Calculations on Al(N(CH3)2)3 adsorbed on Al-terminated θ-CuAl2(001) precovered with 21.9 Cu per nm² (1.83 nm² cell) with rev-vdW-DF2 (remark: the surface itself rearranges; the layer has a lower arrangement that the search missed; the layer is metastable) yield a nearest surface Cu distance from adsorbate Al of 2.47 Å, a nearest surface Cu distance from adsorbate N of 2.05 Å, a length of the longest Al-N bond within the adsorbed species of 1.91 Å and a length of the longest C-N bond within the adsorbed species of 1.48 Å.

With rev-vdW-DF2, we obtain for Al(CH3CH(CH2)CH3)2Cp adsorbed on Al/Cu-terminated η2-CuAl(001) (axes b < c < a) (remark: an adsorbate's ring lies on the surface, and has nearly left its metal) a nearest surface Cu distance from adsorbate Al of 2.49 Å, a shortest aluminum-aluminum bond from adsorbate to surface of 2.80 Å, a nearest surface Al distance from adsorbate C of 2.07 Å, a length of the longest Al-C bond within the adsorbed species of 2.15 Å and a longest carbon-carbon bond length in the adsorbate of 1.57 Å.